{"compound": "amorphous In-Ga-Zn oxide (In:Ga:Zn = 4:1:1)", "system": "O atom (bonded to 2 In and 1 Ga; to 1 In and 2 Ga without the defect; 3.31 Å from the defect) at interstitial H (charge -1; as a hydroxyl; nearest metals Ga at 2.5 Å, Ga at 2.5 Å, In at 2.6 Å, In at 2.7 Å and In at 2.8 Å)", "method": "HSE06 on r²SCAN geometries", "remark": "such values missed their lab check; a learned potential made the glass; the structure isn't a minimum in HSE06; metals trap two of the electrons, and in HSE06 such forms are almost never as stable as charge +1", "C_Q(¹⁷O) [MHz]": 4.23}
{"compound": "amorphous In-Ga mixed oxide with a molar In-to-Ga ratio of 1:5", "system": "O atom (bonded to 3 Ga; 2.85 Å from the defect) at interstitial H (charge +1; as a hydroxyl; nearest metals Ga at 2.3 Å, Ga at 2.5 Å, Ga at 2.6 Å, Ga at 3.0 Å and Ga at 3.2 Å)", "method": "r2SCAN", "remark": "such values missed their lab check; a learned potential made the glass", "C_Q(¹⁷O) [MHz]": 5.49, "asymmetry parameter η of the electric field gradient tensor": 0.65}
{"compound": "a-InGaZnO (In:Ga:Zn = 1:1:4)", "system": "O atom (bonded to 1 In and 3 Zn; 2.73 Å from the defect) at interstitial H (charge -1; as H on metal; nearest metals Zn at 1.6 Å, Zn at 1.8 Å, Zn at 2.7 Å, Zn at 3.0 Å and Ga at 3.1 Å)", "method": "HSE06 on r²SCAN geometries", "remark": "such values missed their lab check; a learned potential made the glass; usually not the lowest form at this charge", "C_Q(¹⁷O) [MHz]": 2.65}
{"compound": "amorphous In-Zn mixed oxide with a molar In-to-Zn ratio of 1:2", "system": "O atom (bonded to 2 In and 2 Zn; 3.36 Å from the defect) (the higher in coupling of 2 such) at an O vacancy (charge +2; the missing O was bonded to 2 In and 2 Zn; nearest metals Zn at 2.3 Å, Zn at 2.3 Å, In at 2.7 Å, In at 3.0 Å and Zn at 3.0 Å)", "method": "HSE06 on r²SCAN geometries", "remark": "such values missed their lab check; a learned potential made the glass", "C_Q(¹⁷O) [MHz]": 2.13}
{"compound": "amorphous Ga-Zn mixed oxide with a molar Ga-to-Zn ratio of 5:1", "system": "O atom (bonded to 3 Ga; to 4 Ga without the defect; 3.94 Å from the defect) at two interstitial H from a split H2 (charge 0; as one H on metal and a hydroxyl; the metals nearest to either H are Ga at 1.6 Å, Ga at 2.4 Å, Ga at 2.5 Å, Zn at 2.8 Å and Ga at 3.0 Å)", "method": "LAK on r²SCAN geometries", "remark": "such values missed their lab check; a learned potential made the glass", "C_Q(¹⁷O) [MHz]": 4.01}
{"compound": "amorphous In-Zn mixed oxide with a molar In-to-Zn ratio of 1:5", "system": "O atom (bonded to 4 Zn; 3.04 Å from the defect) at an O vacancy holding one H (charge +1; as H on metal; the missing O was bonded to 2 In and 2 Zn; nearest metals Zn at 2.0 Å, Zn at 2.0 Å, In at 2.2 Å, In at 2.9 Å and Zn at 3.2 Å)", "method": "r2SCAN", "remark": "such values missed their lab check; a learned potential made the glass; the sign means little, as η is near 1", "C_Q(¹⁷O) [MHz]": -1.38, "asymmetry parameter η of the electric field gradient tensor": 0.91}
{"compound": "amorphous In-Zn mixed oxide with a molar In-to-Zn ratio of 1:3", "system": "O atom (bonded to 2 In and 2 Zn; 3.30 Å from the defect) at an O vacancy (charge +2; the missing O was bonded to 1 In and 3 Zn; nearest metals Zn at 2.1 Å, Zn at 2.1 Å, In at 2.5 Å, Zn at 2.8 Å and In at 3.3 Å)", "method": "HSE06 on r²SCAN geometries", "remark": "such values missed their lab check; a learned potential made the glass", "C_Q(¹⁷O) [MHz]": -2.54}
{"compound": "a-InGaZnO (In:Ga:Zn = 1:2:1)", "system": "O atom (bonded to 3 Ga; 2.97 Å from the defect) at an O vacancy (charge +2; the missing O was bonded to 2 Ga and 1 Zn; nearest metals Ga at 2.5 Å, Zn at 2.7 Å, Ga at 2.7 Å, Ga at 2.9 Å and Ga at 3.1 Å)", "method": "r2SCAN", "remark": "such values missed their lab check; a learned potential made the glass", "C_Q(¹⁷O) [MHz]": 6.22, "asymmetry parameter η of the electric field gradient tensor": 0.08}
{"compound": "amorphous In-Ga mixed oxide with a molar In-to-Ga ratio of 1:1", "system": "O atom (bonded to 1 In and 2 Ga; 2.89 Å from the defect) at an O vacancy holding one H (charge -1; as H on metal; the missing O was bonded to 3 In and 1 Ga; nearest metals Ga at 1.5 Å, In at 2.4 Å, In at 2.4 Å, In at 2.5 Å and Ga at 3.6 Å)", "method": "HSE06 on r²SCAN geometries", "remark": "such values missed their lab check; a learned potential made the glass; it may ionize in a larger cell; metals trap two of the electrons, and in HSE06 such forms are almost never as stable as charge +1", "C_Q(¹⁷O) [MHz]": 4.74}
{"compound": "a-InGaZnO (In:Ga:Zn = 2:3:1)", "system": "O atom (bonded to 3 In and 1 Ga at 1.89 to 2.23 Å), quenched sample no. 3, free of defects", "method": "r2SCAN", "remark": "such values missed their lab check; a learned potential made the glass", "C_Q(¹⁷O) [MHz]": -2.54, "asymmetry parameter η of the electric field gradient tensor": 0.37}
{"compound": "amorphous Ga-Zn mixed oxide with a molar Ga-to-Zn ratio of 2:1", "system": "O atom (bonded to 1 Ga and 2 Zn; 3.33 Å from the defect) at an O vacancy (charge 0; the missing O was bonded to 2 Ga and 1 Zn; nearest metals Ga at 1.4 Å, Ga at 1.7 Å, Zn at 2.1 Å, Ga at 3.5 Å and Ga at 3.8 Å)", "method": "LAK on r²SCAN geometries", "remark": "such values missed their lab check; a learned potential made the glass", "C_Q(¹⁷O) [MHz]": 5.19}
{"compound": "amorphous In-Ga mixed oxide with a molar In-to-Ga ratio of 2:1", "system": "O atom (bonded to 2 In and 1 Ga; 3.70 Å from the defect) at interstitial H (charge +1; as a hydroxyl; nearest metals In at 2.5 Å, Ga at 2.6 Å, In at 2.6 Å, Ga at 2.8 Å and In at 2.8 Å)", "method": "r2SCAN", "remark": "such values missed their lab check; a learned potential made the glass", "C_Q(¹⁷O) [MHz]": 5.43, "asymmetry parameter η of the electric field gradient tensor": 0.37}
{"compound": "In2O3 in the amorphous state", "system": "O atom (bonded to 3 In; 2.77 Å from the defect) at interstitial H (charge -1; as H on metal; nearest metals In at 1.9 Å, In at 2.1 Å, In at 2.9 Å, In at 3.3 Å and In at 3.4 Å)", "method": "LAK on r²SCAN geometries", "remark": "such values missed their lab check; a learned potential made the glass; usually not the lowest form at this charge", "C_Q(¹⁷O) [MHz]": 4.49}
{"compound": "amorphous In-Zn mixed oxide with a molar In-to-Zn ratio of 2:1", "system": "O atom (bonded to 3 In and 1 Zn at 2.05 to 2.18 Å), quenched sample no. 8, free of defects", "method": "HSE06 on r²SCAN geometries", "remark": "such values missed their lab check; a learned potential made the glass", "C_Q(¹⁷O) [MHz]": -1.17}
{"compound": "a-InGaZnO (In:Ga:Zn = 5:1:6)", "system": "O atom (bonded to 1 In, 1 Ga and 2 Zn; 3.09 Å from the defect) at an O vacancy (charge +2; the missing O was bonded to 4 Zn; nearest metals Zn at 2.0 Å, Zn at 2.1 Å, Zn at 2.1 Å, Zn at 2.3 Å and Ga at 3.3 Å)", "method": "r2SCAN", "remark": "such values missed their lab check; a learned potential made the glass; the sign means little, as η is near 1", "C_Q(¹⁷O) [MHz]": -2.31, "asymmetry parameter η of the electric field gradient tensor": 0.90}
{"compound": "amorphous In-Ga mixed oxide with a molar In-to-Ga ratio of 1:2", "system": "O atom (bonded to 3 In; 2.54 Å from the defect) at interstitial H (charge -1; as H on metal; nearest metals Ga at 1.8 Å, In at 2.1 Å, In at 2.4 Å, In at 3.3 Å and Ga at 3.5 Å)", "method": "HSE06 on r²SCAN geometries", "remark": "such values missed their lab check; a learned potential made the glass; usually not the lowest form at this charge; includes a lasting rearrangement of the glass", "C_Q(¹⁷O) [MHz]": 5.74}
{"compound": "amorphous In-Ga-Zn oxide (In:Ga:Zn = 2:1:3)", "system": "O atom (bonded to 2 In and 2 Zn at 1.97 to 2.26 Å), defect-free, quenched sample 5", "method": "r2SCAN", "remark": "such values missed their lab check; a learned potential made the glass", "C_Q(¹⁷O) [MHz]": 2.15, "asymmetry parameter η of the electric field gradient tensor": 0.54}
{"compound": "amorphous InGaZnO4 with a low mass density of 5.24 g cm⁻³", "system": "O atom (bonded to 1 In and 3 Zn; 2.86 Å from the defect) at an O vacancy holding two H (charge 0; as two H on metals; the missing O was bonded to 1 In, 1 Ga and 1 Zn; nearest metals Ga at 1.7 Å, Zn at 2.0 Å, In at 2.6 Å, Zn at 3.0 Å and In at 3.6 Å)", "method": "LAK on r²SCAN geometries", "remark": "such values missed their lab check; a learned potential made the glass; includes a lasting rearrangement of the glass", "C_Q(¹⁷O) [MHz]": 2.67}
{"compound": "Ga2O3 in the amorphous state", "system": "O atom (bonded to 3 Ga; 3.29 Å from the defect) at an O vacancy (charge +2; the missing O was bonded to 3 Ga; nearest metals Ga at 1.6 Å, Ga at 2.1 Å, Ga at 2.2 Å, Ga at 3.1 Å and Ga at 3.3 Å)", "method": "LAK on r²SCAN geometries", "remark": "such values missed their lab check; a learned potential made the glass; includes a lasting rearrangement of the glass", "C_Q(¹⁷O) [MHz]": 3.43}
{"compound": "a-InGaZnO (In:Ga:Zn = 3:2:1)", "system": "O atom (bonded to 2 In and 2 Ga; 3.85 Å from the defect) at an O vacancy holding one H (charge -1; as H on metal; the missing O was bonded to 2 In and 1 Ga; nearest metals Ga at 1.7 Å, In at 1.8 Å, In at 2.2 Å, Ga at 3.1 Å and Ga at 3.4 Å)", "method": "r2SCAN", "remark": "such values missed their lab check; a learned potential made the glass; it may ionize in a larger cell; metals trap two of the electrons, and in HSE06 such forms are almost never as stable as charge +1", "C_Q(¹⁷O) [MHz]": -2.05, "asymmetry parameter η of the electric field gradient tensor": 0.59}
{"compound": "amorphous In-Ga-Zn oxide (In:Ga:Zn = 1:4:1)", "system": "O atom (bonded to 3 Ga; 3.25 Å from the defect) at interstitial H (charge +1; as a hydroxyl; nearest metals Ga at 2.5 Å, Ga at 2.6 Å, Ga at 2.6 Å, Ga at 3.1 Å and Ga at 3.2 Å)", "method": "r2SCAN", "remark": "such values missed their lab check; a learned potential made the glass", "C_Q(¹⁷O) [MHz]": 6.26, "asymmetry parameter η of the electric field gradient tensor": 0.31}
{"compound": "a-InGaZnO (In:Ga:Zn = 1:3:6)", "system": "O atom (bonded to 1 In, 1 Ga and 2 Zn; 3.85 Å from the defect) at interstitial H (charge -1; as H on metal; nearest metals Ga at 1.6 Å, Ga at 2.0 Å, Ga at 2.9 Å, In at 3.0 Å and Zn at 3.3 Å)", "method": "HSE06 on r²SCAN geometries", "remark": "such values missed their lab check; a learned potential made the glass; usually not the lowest form at this charge", "C_Q(¹⁷O) [MHz]": 2.40}
{"compound": "a-InGaZnO (In:Ga:Zn = 1:3:2)", "system": "O atom (bonded to 2 In and 2 Ga; 3.91 Å from the defect) at an O vacancy with one H 2.1 Å away (charge -1; as H on metal; the missing O was bonded to 1 In, 1 Ga and 1 Zn; the metals nearest to the vacant site are Zn at 1.5 Å, Ga at 1.6 Å, In at 2.4 Å, Ga at 3.1 Å and Zn at 3.3 Å)", "method": "HSE06 on r²SCAN geometries", "remark": "such values missed their lab check; a learned potential made the glass; the structure isn't a minimum in HSE06; metals trap two of the electrons, and in HSE06 such forms are almost never as stable as charge +1", "C_Q(¹⁷O) [MHz]": 3.79}
{"compound": "amorphous Ga-Zn oxide (Ga:Zn = 1:5)", "system": "O atom (bonded to 4 Zn at 1.85 to 2.07 Å), defect-free, quenched sample 6", "method": "HSE06 on r²SCAN geometries", "remark": "such values missed their lab check; a learned potential made the glass", "C_Q(¹⁷O) [MHz]": 2.46}